Simulation summary

r²SCAN gives the Al-Cl pair (Al on Ru's site and Cl off-centre on a vacant Ru site) in Ru (P63/mmc) (96-site supercell, 2.88 Å apart, on lattice sites 2.71 Å apart, sharing 1 host neighbour, Cl beside 3 Ru) a shortest Cl-Ru interatomic distance of 2.30 Å and a distance of the chlorine atom from its nominal lattice position of 0.54 Å.